Computed values

Crystal & System & Functional & Remark & Initial-state O 1s binding-energy shift (relative to its element's mean in the defect-free film) [eV] \\
\hline
amorphous InGaZnO4 & O atom (neighbours Ga at 1.87 Å (which has 4 O), Ga at 1.96 Å (5 O), Ga at 2.02 Å (6 O), In at 2.21 Å (6 O)), defect-free, quenched sample 4 & DFT-r2SCAN & not checked against measurements; a learned potential made the glass & -0.26 \\